Simulation summary

Crystal, Symmetry, Method, Mean atomic volume [Å^3/atom]
BaCaC4N4S4, "C2, No. 5", DFT-r2SCAN, 19.7
Mo4S7Te, "R3m, No. 160", PET-MAD-S 1.6 (machine-learned potential), 19.1
MoNbAl6, "Cmmm, No. 65", DFT (LDA), 15.0
SrPdCd4, "P-6m2, No. 187", SCAN+rVV10, 22.9